Calculated properties

MgO in Fm-3m, B on Mg's site next to F on O's site, charge +1, spin 1/2, about Cs symmetry, nucleus: O with 6 Mg at 2.10 to 2.12 Å, 3.0 Å from the atom with the most spin by hybrid DFT (HSE06) → ¹⁷O HFC principal value Aii (lowest in magnitude) -6.88 MHz, ¹⁷O A-tensor eigenvalue of intermediate magnitude -6.89 MHz, ¹⁷O A-tensor eigenvalue of largest magnitude -8.05 MHz, core-polarization contribution to the ¹⁷O isotropic hyperfine coupling constant -0.10 MHz
amorphous-phase As2Se3, reaction Se-Se + HCl → Se-Cl + H-Se of one molecule with one Se-Se bond, at one 2.35 Å bond picked for a low transition state and for a low product, with the attacked Se bonded to 1 Se and 1 As, and the leaving Se to 1 Se and 1 As at an angle of 92° to the bond by r2SCAN+rVV10 (remark: barely checked against measurements; a learned potential made the glass; probably about 0.2 eV too low, to judge by coupled cluster on molecules; the highest of 2 saddles) → saddle-point energy (isolated molecule + pristine glass taken as zero) 0.68 eV, Ea (from the molecule's lowest state next to the bond) 0.56 eV
Bi3SbTe6 in R-3m, I on Te's site, an ordered alloy, on the 3a site with 6 Bi neighbours at a mean 3.26 Å by hybrid DFT (HSE06) (remark: a further charge may be stable; this method missed its lab check) → most positive thermodynamically stable charge state 1 e, lowest stable defect charge state 0.00 e
gaseous CH2CN, name: cyanomethyl radical by binary-encounter-Bethe (BEB) theory on G0W0 levels//ωB97X-D3(BJ) (remark: not checked against measurements) → total electron ionization cross section at 100 eV 5.78 Å², total electron ionization cross section at 200 eV 4.70 Å², total electron ionization cross section at 500 eV 2.80 Å², total electron ionization cross section at 1000 eV 1.71 Å²
Ru solute at the Σ9 (114)[1-10] STGB in bcc W, substitutional at W site, 1.17 solute atoms/nm² by r2SCAN + Landauer transport (remark: this method missed its lab check on pure metals' clean boundaries; may not be converged) → additional specific resistance due to the solute 0.050 fΩ m², specific resistance 1.37 fΩ m², average electron reflection coefficient 54.4 %, Landauer conductance per unit area 0.3967 ×10¹⁵ S/m²
zincblende AlAs, Ti atom occupying an Al lattice site (Ti_{Al}), N↑ − N↓ equivalent to 1 μB at q = 0 and 2 μB at q = -1 by DD-r2SCAN (remark: such barriers missed their lab check, and real ones can be far lower) → classical e⁻ capture barrier (CCD curve crossing, q_initial = 0) 0.43 eV, Marcus barrier for electron capture in charge state 0 0.37 eV
O vacancy with added H near the Al2O3/As-terminated GaAs(001) interface, 1.8 Å into amorphous Al2O3 from interface 1, the upper As-terminated GaAs(001) face against Al2O3 by HISS (remark: one site in one model; the same calculation in HSE06 missed its lab check) → trap energy ET − EV for the +1/-1 transition, with respect to the GaAs valence band 0.53 eV
a-Ga-Zn-O (cation ratio Ga:Zn = 1:1), O atom (of those within 4 Å) whose 1s level changes most at an O vacancy (charge 0) by r2SCAN with half a core hole (remark: such values missed their lab check; a learned potential made the glass; some sites include a lasting rearrangement of the glass) → per-atom defect-induced shift of the O K-edge onset, averaged over the 4 O sites coordinated by 3 Ga -0.66 eV, O K-edge XANES onset energy shift with respect to the same atom in the defect-free host, averaged over the 6 sites where the absorber is bonded to 1 Ga and 2 Zn -0.51 eV, O K-edge XANES onset energy shift with respect to the same atom in the defect-free host, averaged over the 5 sites where the absorber is bonded to 1 Ga and 3 Zn 0.18 eV, average shift in the center of gravity of the O K-edge absorption spectrum relative to the same atom without the defect (32 sites) -0.04 eV, O K-edge XANES centroid shift vs. the same atom without the defect (min of 32 sites) -0.62 eV, shift in the centre of gravity of the O K-edge absorption with respect to the same atom in the absence of the defect, maximum across 32 sites 0.56 eV
t-ZrO2, Mg atom occupying a Zr lattice site (Mg_{Zr}) by r2SCAN with HSE06 band edges (remark: a further charge may be stable) → most positive thermodynamically stable charge state 0.00 e
amorphous multicomponent oxide with In, Ga and Zn cations in a mole ratio of 2:3:1, Ga atom (bonded to 5 O; 3.75 Å from the defect) at an O vacancy (charge +2; the missing O was bonded to 1 In and 2 Ga; nearest metals In at 2.0 Å, Ga at 2.3 Å, Ga at 2.5 Å, Ga at 3.5 Å and Ga at 3.7 Å) by LAK on r2SCAN geometries (remark: such values missed their lab check; a learned potential made the glass; includes a lasting rearrangement of the glass) → C_Q(⁷¹Ga) 29.4 MHz
C-type Sc2O3, Ar at an interstitial site (Ar_{i}) by DD-RSH-CAM (remark: the carriers may be the host's own; a lower state may be missing; the host's gap may be too wide; this method missed its lab check) → (0/-) level relative to the valence band maximum 6.23 eV, (0/-) level's depth below the conduction band minimum 1.05 eV, (-/2-) level relative to the valence band maximum 6.54 eV, (-/2-) level's depth below the conduction band minimum 0.74 eV
an extra Ta atom in amorphous ZrB2, relaxed from the largest voids, mean over sites by DFT (r2SCAN) (remark: not checked against measurements; a learned potential made the glass) → E_sol (ref. bulk Ta) 0.42 eV
InGaZnO4 with an amorphous structure, Ga atom (neighbours O at 1.86, 1.90 and 1.90 Å; H at 1.54 Å; nearest metal Ga at 3.16 Å; 1.54 Å from the defect) at an O vacancy with one H 2.3 Å away (charge -1; as H on metal; the missing O was bonded to 1 In and 2 Ga; the metals nearest to the vacant site are Ga at 1.5 Å, Zn at 1.6 Å, Zn at 2.3 Å, Ga at 2.5 Å and Ga at 3.0 Å) by r2SCAN ΔSCF (remark: not checked against measurements; a learned potential made the glass; metals trap two of the electrons, and in HSE06 such forms are almost never as stable as charge +1; without the cell's charged background, about 0.2 eV higher per unit of positive charge) → Ga 2p BE shift vs. mean Ga BE of the defect-free film 0.16 eV
bare GaAs(110), surface As atom (bonded to 3 Ga, and to Si of the adsorbate; 0.4 Å below the adsorbate-free surface's top heavy atom) beside reacted SiH2I2 (split into H2ISi (on As) and I (on Ga)), coverage 0.74 per nm² by r2SCAN ΔSCF on r2SCAN+rVV10 geometries (remark: its lab check passed, but had no case like this; its calibration, in a metal, may not carry over; other products may be lower) → As 3d5/2 binding energy (referenced to the vacuum level of the adsorbate-free surface, calibrated to one measured line) 46.25 eV
ZnF2(110) carrying one additional ZnF2 formula unit, reaction ZnBr* + F* → ZnFBr(g) at the added Zn atom (originally bonded to 5 F), 1.65 nm² slab cell by RPBE//r2SCAN+rVV10 (remark: not checked against measurements) → E_des(etch product) 0.40 eV
an O vacancy with added 2 H near the interface of HfSiO4 on Si(001), 0.4 Å into the amorphous HfSiO4 from interface 1, the upper (001) face of Si against HfSiO4 by hybrid DFT (HSE06) (remark: one site in one model; shallow levels aren't counted; the passivant doesn't stay bonded at the defect; its depth differs with its charge) → equilibrium trap charge state with EF at Ev of Si 2 e, defect charge state with the Fermi level at the Si conduction band edge 0.00 e